First-principles data

Q: What does HSE06 on r²SCAN+rVV10 geometries give for polar o-ZrO₂ with 12.5% of the cations replaced by Ce (+2% biaxial strain relative to the polar phase's (001) plane, lowest-energy orientation for this phase, one Zr₂₈Ce₄O₆₄ SQS cell) (remark: not checked against measurements)?
A: The top of the occupied states relative to that of the polar orthorhombic Pca2_1 film, anion-aligned is -0.01 eV and the conduction band edge relative to that of the polar Pca21 film, with levels aligned at the anions is 0.05 eV.

Q: What does rev-vdW-DF2//r²SCAN+rVV10 give for the reaction O-H* + SnMe(NMe2)3 → O-SnMe(NMe2)2* + HNMe2 (first ligand exchange) on hydroxylated α-Al₂O₃(0001) slab carrying 15.3 bridging OH groups per square nanometre (computational cell spanning 1.37 nm^2) (remark: r2SCAN+rVV10 missed its lab check on barriers)?
A: The E_act (adsorbed reactants → TS) is 0.70 eV, the saddle-point energy relative to the reactant asymptote is -0.36 eV and the E(TS) − E(adsorbed products) is 0.02 eV.

Q: What does r2SCAN meta-GGA give for an In atom (bonded to 6 O; 3.87 Å from the defect) at two interstitial H from a split H2 (charge 0; as one H on metal and a hydroxyl; the metals nearest to either H are In at 1.8 Å, Ga at 2.6 Å, In at 2.7 Å, In at 2.7 Å and In at 2.8 Å) in amorphous oxide of In and Ga in the atomic ratio 2:1 (remark: not checked against measurements; a learned potential made the glass; with the core hole its sign may differ)?
A: The In 1s BE shift (initial state only) vs. mean In BE of the defect-free film is 0.23 eV and the initial-state In 1s core-level binding energy shift relative to the same atom in the defect-free structure is 0.03 eV.

Task: estimate the ωB97M-V/SMD//B3LYP-D4 result for the aqueous cleavage of the Si-H bond of SiH2(SiH3)-H (a cluster model of silicon) by water (helped by NH3) (3 further explicit waters, etchant at 1 mol/L, associative path) (remark: this method missed its lab check).
Answer: ΔG of the reactant complex vs. separated reactants (25 °C) 29.9 kJ/mol, ΔG‡(TS1) vs. separated reactants (Si–O formation + H transfer, 25 °C) 78.7 kJ/mol, Gibbs free energy of the intermediate (adduct) relative to the separated reactants at 25 °C 73.2 kJ/mol, Gibbs energy of the second transition state relative to the separated reactants (Si-N forms, Si-H breaks and H transfer, 25 °C) 92.4 kJ/mol and G(product complex) − G(separated reactants) at 25 °C -26.7 kJ/mol

Q: What does detailed balance with unit sticking on r²SCAN+rVV10//rev-vdW-DF2 give for surface-bound SiHI₃ on (210)-oriented HfSi (silicon termination, axial lengths b < c < a) (remark: the same calculation in rev-vdW-DF2 missed its lab check on binding energies; an adsorbate has partly split; some starts fell apart, so it may be short-lived)?
A: The base-10 logarithm of the desorption rate constant in s⁻¹ at 200 °C is -9.0, the base-10 logarithm of the desorption rate constant in s⁻¹ at 300 °C is -4.5 and the base-10 logarithm of the desorption rate constant in s⁻¹ at 400 °C is -1.4.

Q: What does ωB97X-D3(BJ) give for the gas-phase reaction SiHCl(CH₃)₂ + H₂ → SiH₂ClCH₃ + CH₄?
A: The molar activation entropy from infinitely separated reactants along the singlet reaction path at 1 bar and 298 K is -118.1 J/(mol K) and the ΔE_ZPE (singlet TS minus separated reactants) is 13.8 kJ/mol.

Q: What does RPBE//rev-vdW-DF2 give for decomposition of SiI₃OC(CH₃)(CHC(CH₃)(O))* into SiI₂OC(CH₃)(CHC(CH₃)(O))* and I* on the Ni/Si termination of NiSi(010) (b < a < c axis convention) (remark: a lower, chelated state may have been missed; the barrier may be too low, as DFT didn't follow the whole path; it probably has a faster way to split; may include a sideways shift of the top layer, which this method favours)?
A: The activation energy from the adsorbed reactant is 0.36 eV.

Task: estimate the RPBE//rev-vdW-DF2 result for RuH(PF3)3 adsorbed on Al/Ru-terminated RuAl(110) (remark: the same calculation in rev-vdW-DF2 missed its lab check; some starts fell apart, so it may be short-lived).
Answer: formation energy relative to Ru(s), HF(g), PH₃(g) and H₂(g) -5.07 eV

Task: estimate the r²SCAN+rVV10 result for the reaction N-H* + Sb(NMe2)3 → N-Sb(NMe2)2* + HNMe2 (first ligand exchange) on β-Si₃N₄(0001) surface with 6.0 NH₂/nm² and 6.0 NH/nm² (1.50 nm² simulation cell) (remark: this method missed its lab check on barriers; includes a rearrangement after desorption).
Answer: effective energy barrier including the desorption step (largest climb from any state to any later state) 0.85 eV

Task: estimate the DD-RSH-CAM result for Mo on Zn's site in MgZnSe2 [P-4m2] (an ordered alloy).
Answer: minimum Mo–Se interatomic distance in charge state -1 2.60 angstrom and displacement of Mo from the lattice site in charge state -1 0.48 angstrom

Q: What does PBEsol on HSE06 geometries give for nitrogen incorporated on the oxygen sublattice complexed with scandium incorporated on the hafnium sublattice (N_O–Sc_Hf) in monoclinic hafnia (charge -1, spin 1/2, on the O site with 4 Hf at a mean 2.20 Å, about C1 symmetry, nucleus: Sc with 6 O at 2.02 to 2.24 Å and 1 N at 2.53 Å, part of the defect, 2.53 Å from the atom with the most spin) (remark: transition-metal guests' couplings missed their lab check; this charge is never the stable one)?
A: The ⁴⁵Sc isotropic hfc constant is -1.41 MHz and the axial anisotropic part b of the scandium-45 hyperfine tensor (A∥ = a + 2b) is 5.71 MHz.

Q: What does PBEsol on HSE06 geometries give for beryllium incorporated on the silicon sublattice complexed with germanium incorporated on the silicon sublattice (Be_Si–Ge_Si) in 4H-silicon carbide [P6₃mc] (4H polytype, charge -1, spin 1/2, on the hexagonal site of Si and the hexagonal site of Si, about C1 symmetry, nucleus: Si with 4 C at 1.85 to 1.90 Å, 1.85 Å from the atom with the most spin, mean of 2 alike) (remark: the isotropic part lacks core polarization)?
A: The isotropic hyperfine constant a(²⁹Si) is 16.3 MHz and the ²⁹Si dipolar hyperfine coupling T (A∥ = a_iso + 2T) is 0.13 MHz.